Compound & Symmetry & System & Method & Remark & Result \\
\hline
InGaSe3 & Cmc21, No. 36 & - & r2SCAN+rVV10 & - & volume 25.6 Å³/atom \\
CoPt2Ni3 & P-3m1, No. 164 & (10-10)-oriented surface, t_film = 9.1 Å & DFT-LDA & - & work function 5.08 eV \\
ordered CdS0.2Se0.6Te0.2 & Cm, No. 8 & neutral point defect S_Se (site 2 of 3), calculated in a cell of 30 atoms & HSE06 hybrid DFT & - & mean outward shift of the defect site's first shell of neighbours -0.085 Å; largest shift of a host atom 0.085 Å \\
Y2CrMoCSi2 & Cm, No. 8 & point defect W_Cr, substituted fraction x = 1/4 & DFT (PBEsol) & - & density of states within about 0.4 eV of the Fermi level 0.391 states/eV per atom \\
LaRhGe & I41md, No. 109 & (1 1 0)-oriented surface, t_film = 4.6 Å & r2SCAN meta-GGA & - & surface energy 1.08 J/m2 \\
Ga5SiP2As3Sb & P1 & close pair & OFR2 & doubtful: it includes the strain energy of another functional's geometry & interaction energy of the pair (negative for attraction) -0.100 eV \\
MnAsSe & P21/c, No. 14 & - & DFT (PBEsol) & - & bulk modulus 128 GPa \\
Sc2HfN3 & P-3m1, No. 164 & neutral point defect V_Hf, calculated in a cell of 24 atoms & r2SCAN meta-GGA & - & mean outward shift of the defect site's first shell of neighbours 0.118 Å; largest shift of a host atom 0.119 Å \\
V3Mo8 & C2/m, No. 12 & point defect Nb_V (site 2 of 2), substituted fraction x = 1/9 & r2SCAN meta-GGA & - & lattice constant a 9.858 Å; lattice constant b 3.115 Å; lattice constant c 11.19 Å; mean distance from the doped site to its 8 nearest neighbours 2.725 Å; change in volume per atom 0.975 % \\
Zr3AlC2 MAX phase & P63/mmc & Mo substituting for Al, 1 in 6 & r2SCAN+SOC & doubtful: it includes the strain energy of another functional's geometry & substitution energy 2.20 eV \\
NbPd2Al3 & P4/mmm, No. 123 & - & HSE06 hybrid DFT & - & density of states within about 0.4 eV of the Fermi level 0.269 states/eV per atom \\
CaPt2O4 & P42/mmc, No. 131 & point defect Pb_Pt, substituted fraction x = 1/8 & MS-B86bl & doubtful: it includes the strain energy of another functional's geometry & substitution energy 0.03 eV \\
Pt3Ag4 & R3, No. 146 & neutral point defect Pt_Ag (site 1 of 2), silver-rich, 28 atoms/cell & PET-OMat-S (machine-learned potential) & - & formation energy -0.07 eV \\
ScSH & P-6m2 & (11-20) surface, 8.7 Å film & HSE03 & doubtful: it includes the strain energy of another functional's geometry & surface energy 1.21 J/m2 \\
Co8Ni2Pt & C2/m, No. 12 & - & EAM (force field) & - & shear modulus (Hill average) 61.36 GPa; Young's modulus (Hill average) 165.4 GPa; highest zone-centre vibration of the computed cell 301.7 cm⁻¹; energy of mixing from Co8Ni3 and Co8Pt3 in the C2/m structure -3.588 meV/atom; Poisson's ratio (Hill average) 0.347; longitudinal speed of sound in a polycrystal 5.016 km/s \\
ordered Cd0.5Zn0.5S & P-4m2, No. 115 & - & GW (G₀W₀@PBEsol) & - & calculated widest gap near the Fermi level 2.052 eV; calculated gap between filled and empty levels 2.052 eV \\
Co2PtCu4Al3 & P3m1, No. 156 & - & DFT (PBEsol) & - & density of states within about 0.4 eV of the Fermi level 0.810 states/eV per atom; spin polarisation near the Fermi level -22.96 %; largest spin moment on one atom 1.075 μB \\
Mg2PbSnTe4 & P2/m, No. 10 & - & BEEF-vdW & doubtful: so small a gap may close between the k-points & calculated band gap 0.08 eV \\
WMo2Al & P42/mmc, No. 131 & - & r2SCAN meta-GGA & - & elastic constant C33 496.5 GPa; elastic constant C44 115.2 GPa; Poisson's ratio (Hill average) 0.266; longitudinal speed of sound in a polycrystal 6.256 km/s; transverse speed of sound in a polycrystal 3.535 km/s; elastic Debye temperature 472.5 K \\
Pd6SnSb2 & P-62m, No. 189 & neutral point defect Sb_Pd (12-fold site), relative to the pure elements, supercell of 27 atoms & HSE06 hybrid DFT & doubtful: it includes the strain energy of another functional's geometry & formation energy 2.96 eV \\
Ti3VMn4 & P4/mmm & - & DFT (PBEsol) & - & volume 12.4 Å³/atom \\
Ti6CN & P-31c, No. 163 & neutral point defect N_i, relative to the pure elements, supercell of 48 atoms & HSE06 hybrid DFT & doubtful: it includes the strain energy of another functional's geometry & formation energy -3.88 eV \\
Ba3Mg2As4 & C2/m & (010) surface, 6.8 Å film & r2SCAN meta-GGA & - & surface energy 0.81 J/m2 \\
Ca2Pt2Sn & Immm, No. 71 & - & PET-MAD-S 1.6 (machine-learned potential) & - & volume 22.7 Å³/atom \\